First-principles data

With r2SCAN, we obtain for Cu1 Fe5 [Cmmm] a field gradient Vzz (Cu) of 1.41 ×10²¹ V/m², a field gradient's asymmetry (Cu) of 0.81, a quadrupole coupling size (Cu) of 7.48 MHz and a highest NQR line (Cu) of 4.13 MHz.
Calculations on Se4 Zn1 Zr2 [Fd-3m] with HSE06 yield a theoretical band gap of 0.00 eV.
With r²SCAN+rVV10, we obtain for CsOH·3H2O [P21/c] a bulk over shear modulus of 4.12, a longitudinal sound speed of 3.16 km/s, a transverse sound speed of 1.35 km/s, a mean sound speed of 1.53 km/s, a Debye temperature of 210 K and a minimum lattice thermal conductivity of 0.70 W/(m K).
Calculations on I1 Te1 Y1 [Pmmn] with r2SCAN yield a r2SCAN gap without the coupling of 1.69 eV.
Calculations on F8 Mg1 Sc2 [C2/m] with r2SCAN yield a bulk over shear modulus of 1.81, a longitudinal sound speed of 6.58 km/s, a transverse sound speed of 3.71 km/s, a mean sound speed of 4.13 km/s, a Debye temperature of 541 K and a minimum lattice thermal conductivity of 1.5 W/(m K).
With r²SCAN + SOC, we obtain for Au1 Ca2 P1 [R3m] a valence spin splitting of 0.00 meV, a conduction spin splitting of 180 meV and a conduction spin splitting coefficient α of 0.77 eV Å.
With r2SCAN, we obtain for MoSi2-type Au2Al [I4/mmm] a formation energy of -0.31 eV per atom. In the lab, Au2Al (phase not stated) shows a formation enthalpy of -25 kcal/mol (298 K).
Calculations on Ga2 Ru1 Sc1 [Fm-3m] with r2SCAN yield a states at the Fermi level per eV per atom of its element (Sc 3d) of 0.37, a states at the Fermi level per eV per atom of its element (Ru 4d) of 0.77, a states at the Fermi level per eV per atom of its element (Ga 4s) of 0.080 and a states at the Fermi level per eV per atom of its element (Ga 4p) of 0.15.
With r2SCAN, we obtain for LiPb2CeS4 [P2/m] a magnetic moment of 0.00 μB per atom.
With r2SCAN, we obtain for Al3 Ba1 Ga1 [I4mm] a states at the Fermi level of 0.24 per eV per atom.
With r²SCAN+rVV10, we obtain for C11H8Br3HgN3O [C2/m] a theoretical least direct gap with spin-orbit coupling of 2.18 eV.
Calculations on Ba2Pd6GaSn [C2/m] with r2SCAN yield an electrons per atom (filled shells, Ga 4p) of 2.3, a band centre from the Fermi level (filled shells, Ga 4p) of -2.71 eV, an electrons per atom (filled shells, Sn 5s) of 1.4, a band centre from the Fermi level (filled shells, Sn 5s) of -8.01 eV, an electrons per atom (filled shells, Sn 5p) of 2.9 and a band centre from the Fermi level (filled shells, Sn 5p) of -2.91 eV.
With r2SCAN, we obtain for Al2 Ga2 La1 [P4/nmm] a colour CIELAB (L*) of 81, a colour CIELAB (a*) of 2, a colour CIELAB (b*) of -2 and a colour CIELAB (C*) of 3.
With r2SCAN, we obtain for Pd5 Sc1 [P-62m] an elastic constant (C11) of 234 GPa, an elastic constant (C12) of 143 GPa, an elastic constant (C13) of 114 GPa, an elastic constant (C33) of 281 GPa and an elastic constant (C44) of 45.7 GPa.
Calculations on Ca2 Ga1 Zn1 [Fm-3m] with r2SCAN yield a mean Bader basin volume (Ca) of 15.1 Å³, a mean Bader basin volume (Zn) of 30.7 Å³ and a mean Bader basin volume (Ga) of 36.3 Å³.
Calculations on In2 Te4 Tl1 U1 [P2/m] with r²SCAN+rVV10 yield a states at Fermi level with spin-orbit coupling of 0.59 per eV per atom.